Calculated properties

| Formula | Symmetry | System | Method | Remark | Result |
|---|---|---|---|---|---|
| tetragonal SrTiO3 | I4/mcm | Os on Ti's site, charge -1, spin 1/2, about C4h symmetry | PBEsol on HSE06 geometries | some of the distortion may be the host's own | spin population summed over all O atoms 0.34 electrons; spin population summed over all Os atoms 0.63 electrons; spin population summed over all Sr atoms 0.01 electrons; spin population summed over all Ti atoms 0.03 electrons |
| Si(NH₂)(OH)₂-NH₂ + 2 HF reaction in water (Si–N cleavage, silicon nitride cluster model) | - | extra explicit H2O: 3, etchant: 1 mol/L, preassociated, mechanism: associative, path: alternative to lowest found | DLPNO-CCSD(T)/CBS//B3LYP-D4 plus ωB97M-V/SMD solvation | this method missed its lab check; ωB97M-V's Si-N barriers are far below those from measured etch rates | ΔG‡ at 25 °C (maximum rise in G from the reactants or any prior minimum) 48.6 kJ mol⁻¹ |
| Mn substituting for Ni at the Σ5 (310)[001] symmetric tilt grain boundary in fluorite NiSi₂ | - | solute swapped for a Ni atom 3.5 Å from the plane of the boundary, one per 0.92 nm² of boundary area | DFT-r2SCAN | not checked against measurements | energy change on moving the solute from a substitutional site in bulk NiSi₂ to the segregation site 0.59 eV |
| 4H-SiC | P6₃mc | C-B pair (CSi–BSi), 4H polytype, charge 0, spin 1/2, on the quasi-cubic site of Si and the quasi-cubic site of Si, about C1 symmetry, nucleus: B with 3 C at 1.64 Å, part of the defect, 2.64 Å from the atom with the most spin | r2SCAN on HSE06 geometries | in a test radical the isotropic part was over 25% off the all-electron value | isotropic component of the boron-11 hyperfine interaction 1.68 MHz; A_dip(¹¹B) (A∥ = A_iso + 2A_dip) 1.19 MHz |
| gas-phase ligand exchange Ti(CH3)2Cp2 + Si2H6 → TiH(CH3)Cp2 + CH3SiH2SiH3 | - | - | PBE0-D3(BJ)//ωB97X-D3(BJ) | not checked against measurements | enthalpy of the singlet transition state relative to the separated reactants at 298 K 104.7 kJ mol⁻¹ |
| amorphous In-Ga oxide (In:Ga = 3:1) | - | O atom (neighbours Ga at 1.91 Å (which has 4 O), In at 2.25 Å (5 O), In at 2.26 Å (5 O), In at 2.53 Å (6 O); 3.18 Å from the defect) at an O vacancy (charge +2; the missing O was bonded to 2 In and 2 Ga; nearest metals Ga at 2.3 Å, In at 2.3 Å, Ga at 2.4 Å, In at 2.6 Å and Ga at 3.4 Å), 1 eV broadening, energy scale calibrated to ZnO's measured peak | r2SCAN with half a core hole | not checked against measurements; a learned potential made the glass; includes a lasting rearrangement of the glass | oxygen K-edge photoabsorption cross section at peak 1 of 2 1.37 Mb; O K-edge XANES peak height (absolute cross section, 2nd of 2 peaks) 0.92 Mb |
| monoclinic HfO₂ | P2₁/c | W-Sc pair (WHf–ScHf), charge +2, spin 1/2, about C1 symmetry, nucleus: O with 1 W at 1.98 Å, 1 Hf at 2.10 Å and 1 Sc at 2.10 Å, 2.75 Å from the atom with the most spin | DD-PBE0 on HSE06 geometries | - | isotropic part of the ¹⁷O hyperfine tensor -6.10 MHz; A_dip(¹⁷O) (A∥ = A_iso + 2A_dip) -4.73 MHz; ¹⁷O quadrupole coupling constant -3.03 MHz; atomic spin population (Voronoi partitioning) 0.026 electrons |
| Hf₀.₅Zr₀.₅O₂ in the tetragonal P42/nmc phase with 3.12% aluminum and 3.12% phosphorus substitution on the cation sublattice | - | fully relaxed Hf₁₅Zr₁₅AlPO₆₄ supercell, one special quasi-random structure | DFT-PBEsol | not checked against measurements; the tetragonal cell is distorted, and is tetragonal only on average; the cell is held, and may deform if free | ε∞ (mean) 5.24 |
| vanadium carbide VC | Fm3̄m | tensile axis ∥ [100], all other σij = 0 | DFT-r2SCAN | - | E (small strain) 608 GPa |
| hexagonal La2O3 | P-3m1 | N on O's site next to Zr on La's site, charge +3, spin 1/2, on the O site with 4 La at a mean 2.39 Å, about C1 symmetry, nucleus: O with 1 N at 1.36 Å and 5 La at 2.61 to 2.94 Å, 1.36 Å from the atom with the most spin | r2SCAN on HSE06 geometries | - | ¹⁷O quadrupole coupling constant -10.3 MHz; atomic spin population (Voronoi partitioning) 0.223 electrons |
| 2H-AlN | - | Y-Sc pair (YAl–ScAl), charge-state-specific ground-state geometry | DFT-HSE06 | the pair may not be bound; a charge isn't stable at this strain; not checked against measurements | defect level E(+1/0) − Ev, (001) biaxial strain of +2% -0.092 eV |
| H-covered Si(001)-2×1 | - | band of the Si-H stretch of SiH2 bonded to two Si (the lower in wavenumber of 2 such; one mode per cell) at the reacting site before the step H* + H* → H2(g) (with both atoms from the first of two neighbouring top atoms that aren't dimerised (SiH-H and GeH-H); each site atom also has an outer H), 2.4 nm² cell | r2SCAN+rVV10 | not checked against measurements | IR intensity per cell with the field normal to the surface 4.3 km/mol |
| indium aluminum phosphide InAl₃P₄ | P4̄3m | Rh-on-Al substitution (RhAl), alloy with an ordered atomic arrangement | r2SCAN with HSE06 band edges | - | lowest stable charge state q -2 e |
| a-Si₃N₄ surface at coverages of 4.3 nm⁻² for NH₂ and 4.3 nm⁻² for NH | - | etch step (*N)3Si(NH2) + HF(g) + NH3(g) → (*N)2SiF(NH2) + *NH + NH3(g) (HF breaking the Si-N back bond, with NH3 as the proton's relay), reaction site: Si, initial bonds to N: 1.73, 1.73, 1.79 and 1.79 Å, bond broken: 1.79 Å, cell area: 1.16 nm² | HSE06-D3(BJ)//r2SCAN+rVV10 | r2SCAN+rVV10 missed its lab check on barriers; a higher saddle may lie on the way; a lower path may exist; its edge-sharing tetrahedra may be unusually reactive; one patch of a glass that a learned potential made; one site of one small amorphous model; other bonds change too; the product has a lower form; the saddle covers only a later part of the step; the saddle covers only part of the step; the surface is metastable, as it has a lower form | reverse barrier from an intermediate 0.65 eV |
| a-In-Ga-O (cation ratio In:Ga = 2:1) | - | O atom (neighbours In at 2.19 Å (which has 6 O), In at 2.20 Å (5 O), In at 2.25 Å (6 O), In at 2.30 Å (6 O); 2.02 Å from the defect) at an O vacancy (charge +2; the missing O was bonded to 2 In and 2 Ga; nearest metals Ga at 2.3 Å, Ga at 2.3 Å, In at 2.4 Å, In at 2.4 Å and In at 3.6 Å) | r2SCAN with half a core hole | such values missed their lab check; a learned potential made the glass | O K-edge NEXAFS onset shift referenced to the same atom without the defect 0.15 eV; defect-induced shift of the same atom's O K-edge absorption centroid -0.76 eV |
| a single Cl adatom on bare MgO(100) | - | - | DFT-PBEsol | not checked against measurements | Eb of the adatom relative to the free atom (negative = bound) -1.505 eV |
| gas-phase proton-transfer reaction SnCl₄ + H₂O₂ → Sn(OOH)Cl₃ + HCl | - | - | ωB97M-V//ωB97X-D3(BJ) | - | heat of reaction ΔH at 298 K 56.2 kJ mol⁻¹; free enthalpy of reaction ΔrG at 100 °C and 1 bar 53.9 kJ mol⁻¹; free enthalpy of reaction ΔrG at 200 °C and 1 bar 53.4 kJ mol⁻¹; free enthalpy of reaction ΔrG at 300 °C and 1 bar 52.8 kJ mol⁻¹; free enthalpy of reaction ΔrG at 400 °C and 1 bar 52.0 kJ mol⁻¹ |
| dissociation of adsorbed Al(C₂H₅)₃ into adsorbed Al(C₂H₅)₂ and C₂H₅ on mixed Al/Co-terminated CoAl(110) precovered with 14.3 aluminum atoms per nm² | - | 0.91 nm² surface supercell | harmonic transition-state theory on rev-vdW-DF2 | this method missed its lab check on clean surfaces' barriers; the saddle has no imaginary mode on a rigid slab; may be too fast, as any rise to the separated fragments isn't counted | log10 of the reactive sticking coefficient at 300 °C 0.0 |
| c-BN | - | Zr-on-B substitution (ZrB), neutral charge state with 1 unpaired electron | DFT-r2SCAN | - | d(Zr–N) for the 2 closest N atoms 1.91 Å; 3rd to 4th shortest Zr–N interatomic distance 1.98 Å |
| zinc-blende GaP | - | Nb-on-Ga substitution (NbGa), charge +1, spin 1/2, about D2d symmetry, nucleus: P with 3 Ga at 2.39 to 2.41 Å and 1 Nb at 2.42 Å, 2.42 Å from the atom with the most spin, mean of 4 alike | DFT-HSE06 | the isotropic part lacks core polarization | eigenvalue of A(³¹P) closest to zero -46.3 MHz; median-magnitude eigenvalue of A(³¹P) -49.1 MHz; ³¹P principal hyperfine coupling constant (largest in magnitude) -58.9 MHz |
| In₂SeTe₂ quintuple layer of α-In₂Se₃ type (Te-In-Se-In-Te from the top) | - | uniform P reversal, clamped lattice | DFT-r2SCAN | not checked against measurements | ferroelectric switching energy barrier 99.80 meV per 5-atom cell |
| amorphous oxide with a metal composition of In:Ga:Zn = 2:1:2 | - | O atom (bonded to 1 In, 1 Ga and 1 Zn; 2.97 Å from the defect) at an O vacancy holding one H (charge +1; as H on metal; the missing O was bonded to 1 In, 1 Ga and 1 Zn; nearest metals Ga at 1.7 Å, In at 2.3 Å, Zn at 2.4 Å, In at 3.3 Å and Zn at 3.3 Å) | DFT-r2SCAN | such values missed their lab check; a learned potential made the glass | ¹⁷O quadrupole coupling C_Q (eQV_zz/h) 4.02 MHz; quadrupolar asymmetry parameter ηQ 0.35 |
| O-site N near the a-HfO₂/a-InGa₃Zn₂O₈ interface | - | 0.6 Å from interface 1 on the amorphous InGa₃Zn₂O₈ side | DFT-r2SCAN | one site in one model; one charge is only metastable; the glass itself may hold the carrier; includes a wider rearrangement of the stack; the same calculation in HSE06 missed its lab check | defect level (+2/+1) above EV of a-InGa₃Zn₂O₈ 1.86 eV; defect level (+1/0) above EV of a-InGa₃Zn₂O₈ 1.99 eV; defect level (+1/-1) above EV of a-InGa₃Zn₂O₈ 1.81 eV |
| bare Ge(100) with asymmetric dimers in a p(2×2) arrangement | - | reaction SiH3* → SiH2* + H* (further dissociation; following SiH3(NiPr2) → SiH3* + NiPr2*; the grafted Si is bonded to one Ge of the surface), surface cell area 1.28 nm² | r2SCAN+rVV10 | a state may be no true minimum | H-Ge bond length of the newly formed bond in the product 1.54 Å; Si-Ge bond length of the newly formed bond in the product 2.46 Å |
| gaseous Mo(PF3)5 | - | name: pentakis(trifluorophosphine)molybdenum | binary-encounter-Bethe (BEB) theory on G0W0 levels//ωB97X-D3(BJ) | not checked against measurements | maximum total EI cross section 34.8 Å²; E(σ_max) for electron-impact ionization 104 eV |
| monoclinic Ga₂O₃ | - | H-Zn pair (Hᵢ–Zn_Ga), charge +1, spin 1/2, on the Ga site with 4 O at a mean 1.84 Å, about C1 symmetry, nucleus: Zn with 4 O at 1.84 to 2.04 Å, part of the defect, 2.01 Å from the atom with the most spin | PBEsol on HSE06 geometries | the isotropic part lacks core polarization | ⁶⁷Zn Fermi contact parameter a -10.6 MHz; axial hyperfine parameter b(⁶⁷Zn) (where A∥ = a + 2b) -2.35 MHz |
| a-In-Zn-O (cation ratio In:Zn = 2:1) | - | In atom (bonded to 6 O; 2.81 Å from the defect) at an O vacancy with one H 3.8 Å away (charge -1; as H on metal; the missing O was bonded to 3 In and 1 Zn; the metals nearest to the vacant site are Zn at 1.8 Å, In at 1.8 Å, In at 2.2 Å, Zn at 2.9 Å and In at 3.2 Å) | LAK on r2SCAN geometries | such values missed their lab check, which had only other elements; a learned potential made the glass; it may ionize in a larger cell; metals trap two of the electrons, and in HSE06 such forms are almost never as stable as charge +1; the sign means little, as η is near 1 | ¹¹⁵In quadrupolar coupling constant C_Q 254 MHz |
| amorphous oxide with a metal composition of In:Ga:Zn = 2:1:1 | - | In atom (bonded to 6 O; 3.91 Å from the defect) at an O vacancy (charge +2; the missing O was bonded to 2 Ga and 1 Zn; nearest metals Ga at 1.8 Å, Zn at 1.9 Å, Ga at 2.7 Å, Ga at 2.7 Å and Ga at 3.4 Å) | LAK on r2SCAN geometries | such values missed their lab check, which had only other elements; a learned potential made the glass | ¹¹⁵In quadrupolar coupling constant C_Q -140 MHz |
| wurtzite ZnO, clean (101̄0) surface | - | ordered monolayer of the thiol C2H6S (R-SH → RS* + H*, R = ethyl, H* on a surface anion), 2.98 molecules per square nanometre, with 1 in the computational cell | BEEF-vdW on rev-vdW-DF2 geometries | this kind of calculation missed its lab check; such changes were mostly too negative | work function shift relative to the uncoated surface, from the vacuum potential step in the absence of band bending -1.02 eV |
| surface reaction SiH₃Cl* → SiH₃* + Cl* over PtSi(011), Si-terminated, axes b < a < c, with a preadsorbed F density of 5.1 per nm² | - | 1.58 nm² surface supercell | harmonic transition-state theory on RPBE//rev-vdW-DF2 | - | common logarithm of the reaction probability per surface collision from the gas phase at 300 °C, layer blocking not included -23.5 |
| O vacancy in the interfacial region between an amorphous Al₂O₃ film and the SnO(001) substrate | - | distance to interface 2 = 6.1 Å, in a-Al₂O₃, Al coordination number 3 | TASK | one site in one model; not converged with the cell's size; a lower structure may be missing; the same calculation in HSE06 missed its lab check | U_eff = E(q+1) + E(q−1) − 2E(q) at q = +1 -1.42 eV |
| substitutional Zn at a site 0.3 Å below the Ru(101̄1) surface | - | - | rev-vdW-DF2 | this method missed its lab check on pure metals | Zn_Ru defect formation energy with chemical potentials from solid Zn and solid Ru -0.71 eV; ΔE_seg (this site minus the equivalent site at 4.4 Å depth) -1.21 eV |